Simulation summary

amorphous InGaZnO4 (cooled at 270 K/ps), O atom (bonded to 3 In and 1 Zn; 3.20 Å from the defect) at an O vacancy (charge +2; the missing O was bonded to 3 In; nearest metals In at 2.3 Å, In at 2.5 Å, In at 2.7 Å, In at 3.2 Å and Ga at 3.5 Å) by DFT-r2SCAN (remark: such values missed their lab check; a learned potential made the glass) => C_Q(¹⁷O) -2.36 MHz, electric-field-gradient (EFG) asymmetry η 0.55